Simulation summary

formula  symmetry  system  functional  ionisation energy [eV]
MgH4C4O6 (1 1 0)  C2/c  outermost layer H, subsurface O, from the bulk band edges  HSE06  8.19
KTe3O6F (10-11)  R-3  outermost layer O, subsurface Te2O2F, from the bulk band edges  HSE06  7.63
ZnCu2SiTe2Se2 (1 1 0)  C2  outermost layer a half-occupied layer of Zn, subsurface Te, from the bulk band edges  r²SCAN  4.47
CrF3 (01-12)  R-3c  outermost layer a half-occupied layer of F, subsurface F and Cr, from the bulk band edges  HSE06  10.61
elpasolite BiNaCs2F6 (1 0 0)  -  outermost layer NaBiF4, subsurface Cs2F2, from the bulk band edges  r²SCAN  5.87
sulvanite-type VCu3Te4 (1 1 1)  P-43m  outermost layer 3 Cu, subsurface 4 Te, from the bulk band edges  r2SCAN+rVV10  5.52
Y2VO8P (1 1 0)  I-4m2  outermost layer 2 O, subsurface YV, from the bulk band edges  HSE06  8.90
Rb2AgNbS4  Fddd  (001) surface, ending in Rb over 2 S, from the bulk band edges  HSE06  5.30
SnHgAg2SeS3 (1 1 0)  Cm  outermost layer a half-occupied layer of Hg, subsurface Se, from the bulk band edges  r2SCAN+rVV10  5.50
Cs2H2SiP4O14  P-1  (001) surface, ending in Cs over O and O, from the bulk band edges  r²SCAN  6.31
Bi2TiO5  Cmc21  (310) surface, ending in O over O, from the bulk band edges  r²SCAN  7.12
Bi2OS2 (0 0 1)  P4/nmm  outermost layer S, subsurface Bi, from the bulk band edges  r2SCAN+rVV10  5.30
Bi12SiO20  I23  (100) surface, ending in 2 O over Bi2O2, from the bulk band edges  r²SCAN  5.94
TaS4  C2/c  (010) surface, ending in S over 2 S, from the bulk band edges  r2SCAN+rVV10  4.30
Ge3Sb4O12  I-43d  (100) surface, ending in half a plane of Ge over 2 O, from the bulk band edges  HSE06  7.14
CrMgO4 (0 0 1)  C2/m  outermost layer 2 O, subsurface Mg, from the bulk band edges  r²SCAN  7.69